Formula; System; Functional; Remark; Result
diamond (C); La(C) defect, in the q = +1 charge state; hybrid DFT (HSE06); from a small supercell, whose images affect the defect strongly; "distance from La to C (the nearest C) 1.87 Å; stretching force constant between La and C (the nearest C) 27.8 eV/Å²; distance from La to C (the 2nd to 4th nearest C) 2.02 Å; stretching force constant between La and C (the 2nd to 4th nearest C) 23.3 eV/Å²"
beta-SiC; La(Si) defect, charge-neutral, 1 unpaired spin; DFT (PBEsol); from a small supercell, whose images affect the defect strongly; "distance from La to C (the nearest C) 2.25 Å; distance from La to C (the 2nd to 4th nearest C) 2.28 Å"